{"compound": "fluorinated (-111) facet of m-ZrO2 carrying 18.0 F per nm²", "system": "recoil ejection of O from the surface, O knocked outward at 0° to the surface normal, starting 1.89 Å below the highest atom, 3 O-Zr bonds to the substrate, 1.33 nm² supercell at 0 K", "method": "DFT (r2SCAN)", "mean length of its O-Zr bonds to the surface (before the kick) [Å]": 2.06, "net atomic charge from Bader analysis of the O atom about to be kicked [e]": -1.26, "avg. Bader charge (bonded Zr neighbors, pre-kick) [e]": 2.75}